DFT results

Within DFT-LDA, tetragonal Pb2Cr3As2O2 (space group I-4m2) ((001) biaxial strain, ε = -2%) is found to have a net spin moment of 0.37 μ_B/atom.
Cd2LaNi (space group Cmcm) was studied in BEEF-vdW, where its V/N equals 22.8 Å3/atom.